1. Dy₃Co₆Ge₅ (Immm): r2SCAN+DMFT at 600 K with a fixed double counting (remark: 4f levels left out) magnetic-ion contribution to the states at the poorer edge of the DMFT gap (0 if there is no gap or a wide band sets it) 0.00 %
2. GaSiO3 (P-31m), (11-20) surface: r2SCAN meta-GGA valence band maximum below the vacuum level 6.33 eV
3. HfTi₃ (P6/mmm): r2SCAN meta-GGA bulk modulus K 104 GPa
4. CaMoO₃ (Pnma), double counting: following, kelvin: 600: r2SCAN+DMFT at 600 K, paramagnetic PM-state E_gap (DMFT) 0.0 eV
5. MnCo₄Al₃ (Pmmm): r2SCAN meta-GGA formation energy -0.43 eV/atom
6. orthorhombic iron(II) disulfide: r2SCAN meta-GGA modulus of rigidity 136 GPa, Young modulus 316 GPa [measured: FeS2 (pyrite, Pa-3): shear modulus = 125.7 GPa (298 K, Voigt-Reuss-Hill average), Young's modulus = 286.8 GPa (298 K, average value)]
7. Na₃BiO₄ (P2/c), gap: HSE06, wavelength: 589, thickness: 500: r2SCAN with independent particles and HSE06's gap, where absorption reaches 1 per μm (remark: by direct transitions alone, 0.32 eV above the indirect gap) threshold energy hν for an absorption coefficient of 1 per micron 2.90 eV
8. CaPdSb(210) slab (Pnma): r2SCAN+rVV10 surface energy per unit area 0.99 J/m2
9. L10 platinum manganese: r2SCAN meta-GGA formation energy -0.76 eV/atom
10. PbSn₃Te₄ (Pm3̄m): r2SCAN+rVV10 D_calc 6.88 g/cm^3, formation energy with respect to competing phases 5 meV atom⁻¹, cohesive energy 3.27 eV/atom
11. Sc3Fe7B2 (P63/mmc): r2SCAN meta-GGA modulus of rigidity 89 GPa, Young modulus 222 GPa
12. Y₂ZrN₃ (C2/m): r2SCAN meta-GGA bulk modulus K 200 GPa